First-principles data

[HSE06] rhombohedral LN (R3c, rhombohedral), +6.75% [0001]/[11-20] shear strain: computed smallest direct gap = 5.043 eV, energy relative to the unstrained cell = 9.386 meV/atom, shear stress = 4.426 GPa; vs observed: unstrained LiNbO3 (R3c): smallest direct gap 4.3 eV (single crystal, 298 K, direct transition)
[SG4] Y4N2STe2 (C2/m, monoclinic), uniaxially strained by -0.8% along [001]: computed smallest direct gap = 0.879 eV
[SCAN+rVV10] ordered Mg0.2Cd0.4Hg0.4Te (Imm2, orthorhombic), (001) plane strained biaxially by +3%: computed smallest direct gap = 0.258 eV
[LDA (VWN)] GeSc4STe6 (P-3m1) (remark: doubtful: the gap is so narrow that the bands may be crossed or inverted): computed smallest direct gap = 0.646 eV
[HSE06@PBE] 4H-zinc sulphide: computed smallest direct gap = 3.437 eV; vs observed: band gap 3.85 eV (4H)
[evGW@r2SCAN] MgCdZn4O6 (P3m1, trigonal): computed smallest direct gap = 2.163 eV
[DD-r2SCANH] C2H12Ga2N2 (P21/c, monoclinic), +2.25% [001]/[010] shear strain: computed smallest direct gap = 7.866 eV
[r2SCAN] ordered In0.2Ga0.2Al0.6Sb (R3m, rhombohedral), ε_biax = +3% in the (0001) plane, all other strains zero: computed smallest direct gap = 0.244 eV
[revPBE0] LaVSe4 (I41/a, tetragonal): computed smallest direct gap = 1.922 eV
[HSE06] Zr2Hf2PtSe10 (P3m1, trigonal), uniaxially strained by +0.75% along [11-20]: computed smallest direct gap = 1.436 eV
[PBE0] Cd6TeS5 (P31m, trigonal): computed smallest direct gap = 2.578 eV
[r2SCAN] Ga3BAs4 (Cm, monoclinic): computed smallest direct gap = 0.657 eV
[HSE06+D3] C2HgN2Se2 (C2/m, monoclinic), with the lattice vectors of C2HgN2S2: computed smallest direct gap = 3.165 eV, hole mass (harmonic mean over directions) = 0.906 m_e
[BLYP] Al6MoO12 (R-3, rhombohedral): computed smallest direct gap = 2.680 eV
[r2SCAN+rVV10] C10H18Br2N4S2Sn (P-1), +2.4% uniaxial strain along [010] (remark: doubtful: the cells may differ in a second way, such as a distortion that only some of them made, so their differences needn't come from the stated change): computed smallest direct gap = 3.850 eV
[r2SCAN] ordered Sn0.25Ge0.75Se0.75Te0.25 (Pm, monoclinic), ε_biax = +2.4% in the (001) plane, all other strains zero: computed smallest direct gap = 0.893 eV
[PBEsol] KLaZrSnO6 (I-4, tetragonal), (110) plane strained biaxially by +1%: computed smallest direct gap = 3.702 eV
[LAK] Ta3V3N10 (Amm2), +1% biaxial strain in the (001) plane: computed smallest direct gap = 0.866 eV
[HSE06+D3(BJ)] Hf4ZrTiS2Se10 (P1), +3% biaxial strain in the (001) plane: computed smallest direct gap = 1.131 eV
[CAM-B3LYP] Rb2TlAs (Amm2, orthorhombic), with the lattice vectors of Cs2TlAs: computed smallest direct gap = 2.672 eV
[HSE06] In5GaP5As (Pmm2, orthorhombic): computed smallest direct gap = 1.247 eV
[r2SCAN] MgCd2Zn4Te7 (R3m), -0.75% biaxial strain in the (0001) plane: computed smallest direct gap = 1.355 eV
[HSE06] Cs2Rb2HgSb2 (R-3m, rhombohedral), (0001) plane strained biaxially by +2%: computed smallest direct gap = 1.373 eV, hole mass (harmonic mean over directions) = 1.263 m_e, energy relative to the unstrained cell = 2.541 meV/atom, mean in-plane stress, positive in tension = 0.398 GPa
[TASK] Ti2Sn3S5Se5 (Cm, monoclinic), (001) plane strained biaxially by +4.5%: computed smallest direct gap = 0.689 eV